First-principles data

Compound, Symmetry, expt., Method, Result
Zn3(AsO4)2, P21/c, -, r²SCAN, average frequency weighted by the Zn partial VDOS 177 1/cm; average frequency weighted by the As partial VDOS 331 1/cm; average frequency weighted by the O partial VDOS 466 1/cm
vanadyl hydroxide, "C2/c, monoclinic", "refractive index 1.9 (duttonite, at 589 nm, mineral optical data)", r2SCAN+U+rVV10 and HSE06, high-frequency dielectric constant ε∞ 3.71; ionic contribution to the dielectric constant 4.28; refraction index 1.93; Δn 0.263; below-bandgap Fresnel reflectance 0.100; electronic part of the polarisability (αel) 5.67 Å³ per formula unit